* CuAuPt₄ [P4/mmm]: vdW-DF density of states within about 0.2 eV of the Fermi level 1.217 states/eV per atom
* Au₂Pd₂Sr₂Si₃Ge [C2]: vdW-DF density of states within about 0.4 eV of the Fermi level 0.434 states/eV per atom
* Nb2Pt [I4/mcm], +0.8% biaxial strain in the (001) plane: r2SCAN+SOC density of states within about 0.2 eV of the Fermi level 0.834 states/eV per atom, energy relative to the unstrained cell 3.086 meV/atom, mean in-plane stress, positive in tension 3.496 GPa
* Mo₄W₂TaTi [P4/mmm]: PET-MAD-S 1.6 (machine-learned potential) bulk modulus 191 GPa